DFT results

A Si substitutional on Hf (Si_Hf) in baddeleyite-type HfO2 (charge -1, spin 1/2, about C1 symmetry, nucleus: O with 3 Hf at 2.05 to 2.15 Å, 2.74 Å from the atom with the most spin) was studied in HSE06, where its l = 1 component of the spin population in the atom's PAW sphere equals 0.012 electrons.
Within HSE06, the complex formed by a C substitutional on Si and interstitial O (C_Si–O_i) in quartz (O2Si) (P3221) (charge -1, spin 1/2, about C1 symmetry, nucleus: O with 2 Si at 1.58 to 1.71 Å, 2.34 Å from the atom with the most spin) (remark: this charge is never the stable one) is found to have a l = 1 component of the spin population in the atom's PAW sphere of 0.032 electrons.